| formula | space group | system | theory | remark | theoretical E$_g$ [eV] | measured |
|---|---|---|---|---|---|---|
| Hf$_2$ZrRh$_6$Ga$_3$ | Immm | - | AM05 | - | 0.0 | - |
| Ba$_3$Sc$_4$O$_9$ | R-3 | (11-20) in-plane biaxial strain of +1.5% | SOGGA | - | 3.4 | - |
| ordered In$_{0.5}$Ga$_{0.5}$Se | Pmn2$_1$ | - | hybrid DFT (HSE06) | - | 1.4 | - |
| MgHfCu4Zn2 | P4/mmm | - | HISS | - | 0.0 | - |
| Pt2NaKRb2C4 | Cm | - | hybrid DFT (HSE06) | - | 1.5 | - |
| HgCd5Se2Te4 | P3m1 | - | LC-ωPBE | - | 5.1 | - |
| Rh2O3(II)-type Ga$_2$O$_3$ | - | (100) in-plane biaxial strain of +1% | DD-r2SCANH | - | 5.3 | unstrained Ga2O3 (β, C2/m): band gap 5.0 eV |
| rock-salt NaBr | Fm-3m | at 1.5 GPa | GW (G₀W₀@PBEsol) | - | 6.9 | NaBr (NaCl structure, Fm-3m) at ambient pressure: band gap 7.5 eV |
| WMo2STe4Se | Cm | - | hybrid DFT (HSE06) | - | 1.3 | - |
| PtS | P4$_2$/m | - | hybrid DFT (HSE06) | - | 1.3 | PtS (P42/mmc): optical gap 0.8 eV (300 K, direct) |
| Fr6O2IBr | P-6m2 | - | HLE17 | - | 2.2 | - |
| Mg$_4$Ga$_2$AsPN$_8$ | Pm | - | hybrid DFT (HSE06) | - | 3.8 | - |
| MgZn$_5$S$_2$Se$_4$ | Cm | under uniaxial strain of -1.5% in the [001] direction | TASK | - | 3.3 | - |
| ordered AlP$_{0.5}$Sb$_{0.5}$ | R3m | - | mTASK | - | 1.6 | - |
| elpasolite Rb$_2$KGaF$_6$ | - | - | mBJ | - | 9.7 | - |
| half-Heusler TiCoSb | - | (001) in-plane biaxial strain of -0.75% | GW (G₀W₀@PBE) | - | 1.4 | - |
| Mn2As5P3 | P1 | - | hybrid DFT (HSE06) | - | 1.2 | - |
| Au$_2$CdHfSe$_2$Te$_2$ | Fmm2 | fixed Ag$_2$CdHfSe$_2$Te$_2$ cell | hybrid DFT (HSE06) | - | 1.0 | - |
| SrRuO4F | C2/m | - | DFT (PBEsol) | - | 0.0 | - |
| Ga7P3Bi2Sb2 | R3m | - | r2SCAN+SOC | - | 0.0 | - |
| FrMnBr2Cl | Cmcm | - | hybrid DFT (HSE06) | not the ground state | 4.0 | - |
| ScGaAlN$_3$ | I4mm | under uniaxial strain of +1.6% in the [001] direction | DFT (LDA) | - | 0.7 | - |
| Sc$_2$SiTe | R3m | fixed Sc$_2$GeTe cell | hybrid DFT (HSE06) | - | 0.0 | - |
| V$_6$Mo$_3$ZnRu$_2$ | Immm | - | HSE03 | - | 0.0 | - |
| GaBP$_2$ | P-4m2 | (110) in-plane biaxial strain of +1.2% | DFT (LDA) | doubtful: the gap is so narrow that the bands may be crossed or inverted | 0.1 | - |
| Ta$_6$NiPt$_3$ | Amm2 | (100) in-plane biaxial strain of +0.75% | HSE12s | - | 0.0 | - |
| LaAu2Cd | Fm-3m | - | hybrid DFT (HSE06) | - | 0.0 | - |
| Ge$_5$Sb$_3$ | Pm-3m | - | hybrid DFT (HSE06) | - | 0.0 | - |
| Pt$_2$ZnGa$_2$ | P-3m1 | - | HSE12s | - | 0.0 | - |
| chalcostibite CuSbS2 | Pnma | at 6 GPa | hybrid DFT (HSE06) | - | 1.5 | CuSbS2 (Pnma): optical gap 1.5 eV (surface oxidised to antimony oxide, optical measurements) |
| Ga$_2$Sc$_2$AlN$_5$ | R3m | pressurized to 9 GPa | DFT (PBEsol) | - | 0.7 | - |
| Ag$_2$CuPS$_4$ | I-4 | - | DD-RSH-CAM | - | 2.8 | - |